Calculated properties

r²SCAN predicts that Ba3RhPd (P2_1/m, no. 11) has a mean Bader charge on barium atoms of 0.99 e, a mean Bader charge on rhodium atoms of -1.18 e and a mean Bader charge on palladium atoms of -1.78 e.

r²SCAN predicts that Sc2NiPtC (P4/mmm, no. 123) has an interband ε2 at 3 eV of 7.8 and an interband ε2 at 5 eV of 8.9.

r2SCAN+rVV10 predicts that ZrNbSe4 (C2/m, no. 12) has a mean Bader atomic volume of zirconium of 13.2 Å³, a mean Bader atomic volume of niobium of 13.7 Å³ and a mean Bader atomic volume of selenium of 28.8 Å³.

r2SCAN+U gives Na2Co2F7 (C2/m, no. 12) an electron effective mass along the a axis of 5.4 m_e and a b-axis electron effective mass of 16 m_e.

r²SCAN predicts that Mg2Pd5Ag (I4/mmm, no. 139) has an interband ε2 at 0.5 eV of 56, an interband ε2 at 0.75 eV of 37, an interband ε2 at 1 eV of 23, an interband ε2 at 1.25 eV of 14, an interband ε2 at 1.5 eV of 14 and an interband ε2 at 2 eV of 18.

r2SCAN+rVV10 gives Na2HfCl6 (R-3) a V/N of 25.3 Å^3/atom.

r2SCAN+rVV10 predicts that barium bromosilicate (C2/c, no. 15) has an elastic stiffness constant C44 of 22.2 GPa, an elastic stiffness constant C55 of 17.9 GPa, an elastic stiffness constant C66 of 16.5 GPa, an elastic stiffness constant C15 of -0.4 GPa, an elastic stiffness constant C25 of -7.0 GPa and an elastic stiffness constant C35 of -0.8 GPa.

r²SCAN gives LaCu6Ga6 (Immm, no. 71) a Ga 4s orbital occupancy per atom of 1.2, a gallium 4s band centre (filled states only, Fermi level at zero) of -6.54 eV, a Ga 4p orbital occupancy per atom of 2.3 and a gallium 4p band centre (filled states only, Fermi level at zero) of -3.84 eV.

r²SCAN predicts that Mg2InSn2 (Cmmm) has an interband ε2 at 3 eV of 7.5 and an interband ε2 at 5 eV of 3.2.

r2SCAN+U shifted to the HSE06 gap predicts that La2CoRuO8 (P-1) has a static refractive index n(0) of 3.14, an ε∞ of 9.85, a refractive index n (λ = 589 nm) of 3.70, a zero-frequency electronic birefringence Δn(0) of 0.678, a birefringence Δn at 589 nm of 1.110 and a direct absorption onset at α = 1 μm⁻¹ of 1.18 eV.

r²SCAN gives sodium ditungstate (Cmc2_1, no. 36) a cohesive energy including spin-orbit coupling of 5.70 eV per atom.

r2SCAN+rVV10 predicts that C7H7N5 (P21/c) has an E above hull of 174 meV per atom, a cohesive energy (E_coh) of 4.99 eV per atom and a ρ_calc of 1.47 g/cm^3.

r²SCAN predicts that beta-Mn-type Mo3Al2C has an ε′(633 nm) of -4.1 and an imaginary part of the relative permittivity at 633 nm of 21.

r²SCAN predicts that YScIr (Pnma, no. 62) has a bulk modulus of 95 GPa.

r²SCAN gives ScHfRhZn (P4mm, no. 99) an interband ε2 at 3 eV of 9.1 and an interband ε2 at 5 eV of 12.

r²SCAN gives TlV5S8 (Cm, no. 8) a bulk-to-shear modulus ratio of 1.63, a P-wave velocity VP of 5.10 km/s, a transverse sound velocity of 2.96 km/s, a Debye-averaged speed of sound of 3.29 km/s, a Debye temperature (ΘD) of 371 K and a minimum lattice thermal conductivity κ_min of 0.88 W/(m·K).

r²SCAN predicts that Y8Co5 (P2_1/c, no. 14) has a ΔHf of -0.05 eV per atom.

r²SCAN predicts that Mn2CoAl3 (P4/mmm) has a Fermi-level density of states of 0.36 per eV per atom.

r²SCAN predicts that BiCm3Ru4O14 (C2, no. 5) has a Bi 6s orbital occupancy per atom of 1.8, an occupied Bi 6s band center relative to the valence band maximum of -9.25 eV, a Bi 6p orbital occupancy per atom of 1.2, an occupied Bi 6p band center relative to the valence band maximum of -5.30 eV, a Cm 6d orbital occupancy per atom of 1.1 and an occupied Cm 6d band center relative to the VBM of -4.88 eV.

r²SCAN predicts that low-temperature La2WO6 has a conduction-band density-of-states effective mass of 12 m_e, a conduction band effective density of states Nc at 300 K of 1e+21 per cm³, an E_CB2 − E_CB1 of 0.00 eV, a valence-band hole effective mass of 9.1 m_e, a density of states effective mass of holes of 12 m_e and an effective DOS Nv (T = 300 K) of 9.9e+20 per cm³.

r²SCAN gives EuHg2In (Fm-3m, no. 225) an ε′(633 nm) of -17 and an imaginary part of the relative permittivity at 633 nm of 11.

r²SCAN gives spinel iron thioindate a Fe 3d orbital occupancy per atom of 6.3, an occupied Fe 3d band center relative to the valence band maximum of -3.48 eV, an In 5s orbital occupancy per atom of 0.9, an occupied In 5s band center relative to the valence band maximum of -7.12 eV, an In 5p orbital occupancy per atom of 1.5 and a S 3p orbital occupancy per atom of 4.8.

r2SCAN+U shifted to the HSE06 gap gives BeCoSi2O6 (Ibam, no. 72) a direct absorption onset at α = 1 μm⁻¹ of 5.38 eV, a theoretical onset–gap separation (E_onset − E_gap) of 0.32 eV, a direct absorption onset at α = 10 μm⁻¹ of 7.03 eV, an absorption coefficient at 589 nm from direct transitions of 0.00 per μm and an ideal solar cell efficiency for a 0.5 μm thick absorber with direct absorption only of 0.0 %.

r2SCAN+U+rVV10 gives Cs2CaMnI6 (P-3m1, no. 164) a ΔE to next VB (same spin) of 0.10 eV.

r2SCAN+rVV10 gives Ba3GaAs (C2/m, no. 12) an As quadrupolar coupling magnitude of 21.5 MHz and a highest nuclear quadrupole resonance frequency of arsenic of 11.6 MHz.

r²SCAN predicts that Y2CoGa8 (P4/mmm) has an ε′(633 nm) of -5.4 and an imaginary part of the relative permittivity at 633 nm of 33.

GW (G0W0@r2SCAN) predicts that PbSb2O6-type calcium metaantimonate (P-31m, no. 162) has a theoretical minimum direct band gap of 5.92 eV, a Z_VBM of 0.78, a Z factor at the conduction band edge of 0.84, a theoretical SOC-corrected band gap of 5.60 eV and a theoretical minimum vertical band gap in the presence of SOC of 5.93 eV. Experiment gives it a band gap of 3.6 eV (layered structure).

r²SCAN predicts that Nb2RhAu (P4/mmm, no. 123) has a density of states at the Fermi energy including spin-orbit interaction of 0.79 per eV per atom.

r²SCAN predicts that Ta5B2As (I4/mcm, no. 140) has a theoretical band gap Eg of 0.00 eV.

r²SCAN predicts that Y2RuGe2 (C2/m, no. 12) has a ρ × λ (worst axis) of 49.0 ×10⁻¹⁶ Ω m² and a charge-current spin polarization Pj of 29 %.

r²SCAN gives HfPd7 (I4/mmm, no. 139) a Fermi-level density of states of 0.73 per eV per atom.

r²SCAN predicts that Ba3PdZn3 (C2/m, no. 12) has a ΔHf of -0.32 eV per atom.